DFT results

formula & space group & case & method & r2SCAN-calculated nitrogen adsorption energy ΔE_N [eV] & r2SCAN-calculated oxygen adsorption energy ΔE_O [eV] & E_ads(N) − E_ads(O) (r2SCAN) [eV] \\
\hline
trigonal MnFe₂Co₃ & P3̄m1 & (101̄2) surface, slab: large & r2SCAN meta-GGA & -1.04 & -0.99 & -0.045 \\